At the r2SCAN ΔSCF on r2SCAN+rVV10 geometries level, a surface Hf atom (bonded to 6 O, and to O of the adsorbate; 1.6 Å below the adsorbate-free surface's top heavy atom) beside the adsorbed product of the step O-H* + O-Zr(OH)3* → (O)2Zr(OH)2* + H2O (earlier: ZrCl4 binds at O-H and loses Cl as HCl, then H2O replaces the grafted group's Cl with OH, releasing HCl (three times)) on hydroxylated monoclinic HfO2(-111), with 2.3 terminal OH and 2.3 bridging OH per nm² (coverage 0.76 per nm²) (remark: its lab check passed, but had no case like this; the product may have lower forms; less sure for a transition metal in a compound) shows a core-level Hf 4f7/2 binding-energy shift (relative to the substrate's own line) of 0.27 eV, an initial-state part of the Hf 4f7/2 shift (relative to the substrate's own line) of 0.19 eV and a final-state (screening) part of the Hf 4f7/2 shift (relative to the substrate's own line) of 0.08 eV.